Calculated properties

We ran ωB97X-D3(BJ) on the gas-phase protolysis MoO2(acac)2 + HCl → MoO2(acac)Cl + Hacac (Hacac: acetylacetone (enol), acac: acetylacetonate) and found that its Mo–Cl internuclear separation for the new bond in the first-listed product is 2.30 Å, its MBO of the newly formed Mo–Cl bond in product 1 is 0.99, its q_Hirshfeld(Mo) in product 1 is 0.92 e, its interatomic distance R(H-O) of the newly created bond in the second product is 1.01 Å and its Mayer bond order of the new H-O bond in the second product is 0.86. We ran ωB97X-D3(BJ) on the prereaction complex for gas-phase formation of Mo(OH)4 and HCl from Mo(OH)3Cl and H2O by protonolysis (triplet spin state) and found that its scissile Mo–Cl bond distance is 2.30 Å, its MBO(Mo–Cl) for the bond broken during the reaction is 0.90, its scissile H–O bond distance is 0.97 Å, its MBO(H–O) for the bond broken during the reaction is 0.95, its separation of the molybdenum and oxygen atoms between which the reaction forms a bond is 2.28 Å and its Mayer bond order of the Mo–O bond formed in the reaction is 0.33. We ran ωB97X-D3(BJ) on a reaction intermediate (MoO2Cl2 + GeH2 → MoO2(GeH2Cl)Cl, insertion, gas phase) (spin singlet, original and newly formed bonds coexisting) and found that its scissile Mo–Cl bond distance is 2.60 Å, its MBO(Mo–Cl) for the bond broken during the reaction is 0.48, its separation of the molybdenum and germanium atoms between which the reaction forms a bond is 2.54 Å, its Mayer bond order of the Mo–Ge bond formed in the reaction is 0.85, its separation of the germanium and chlorine atoms between which the reaction forms a bond is 2.26 Å and its Mayer bond order of the Ge–Cl bond formed in the reaction is 0.72. We ran ωB97X-D3(BJ) on the bimolecular gas-phase exchange Mo(CH2CHCH2)4 + SiH2Cl2 → Mo(CH2CHCH2)3Cl + SiH2ClCH2CHCH2 and found that its Mo–Cl internuclear separation for the new bond in the first-listed product is 2.39 Å, its MBO of the newly formed Mo–Cl bond in product 1 is 0.99, its q_Hirshfeld(Mo) in product 1 is 0.54 e, its interatomic distance R(Si-C) of the newly created bond in the second product is 1.87 Å, its Mayer bond order of the new Si-C bond in the second product is 1.05 and its net charge on Si in the second product from Hirshfeld population analysis is 0.34 e. When the transition state of the gas-phase ligand exchange MoCl5 + Al(N(CH3)2)3 → Mo(N(CH3)2)Cl4 + Al(N(CH3)2)2Cl (2S+1 = 2, step 2 of a 2-step path) is calculated with ωB97X-D3(BJ), the scissile Mo–Cl bond distance is 3.26 Å, the MBO(Mo–Cl) for the bond broken during the reaction is 0.20, the scissile Al–N bond distance is 2.11 Å, the MBO(Al–N) for the bond broken during the reaction is 0.40, the separation of the molybdenum and nitrogen atoms between which the reaction forms a bond is 2.01 Å and the Mayer bond order of the Mo–N bond formed in the reaction is 0.83. We ran ωB97X-D3(BJ) on the exit-channel complex of the gas-phase MoOCl3 + SiH2Cl2 → MoO(SiHCl2)Cl2 + HCl silylation (doublet state) and found that its scissile Mo–Cl bond distance is 2.74 Å, its MBO(Mo–Cl) for the bond broken during the reaction is 0.32, its scissile H–Si bond distance is 5.28 Å, its MBO(H–Si) for the bond broken during the reaction is 0.00, its separation of the molybdenum and silicon atoms between which the reaction forms a bond is 2.49 Å and its Mayer bond order of the Mo–Si bond formed in the reaction is 0.91.